With RPBE//r²SCAN+rVV10, we obtain for the reaction HfH2* + 2 F* → Hf vacancy + HfH2F2(g) at a top Hf atom (originally bonded to 6 F; already out on the surface, 6.3 Å from its lattice site) on fluorinated monoclinic HfO2(-111), with 18.3 F per nm² (in a rebuilt form of the surface, 1.31 nm² cell) (remark: not checked against measurements; includes a rearrangement of the surface; the surface has many rebuilt forms, and lower ones may exist; the surface is metastable, as it has a lower form) a desorption energy of the etch product of -0.10 eV.

Calculations on the reaction AlCl3* → Al vacancy + AlCl3(g) at a top Al atom (originally bonded to 6 F) on α-AlF3(01-12) at the hexacoordinated surface site (1.92 nm² cell) with HSE06-D3(BJ)//r²SCAN+rVV10 (remark: not checked against measurements; a state may be metastable) yield a desorption energy of the etch product of 3.65 eV.